{"formula": "Fe3Co2Ni", "sg": "P4/mmm", "xc": "PBEsol", "lattice parameter a [Å]": 2.849, "lattice constant c [Å]": 8.200, "volumetric mass density [g cm⁻³]": 8.584, "average distance from each atom to its closest neighbor [Å]": 2.430}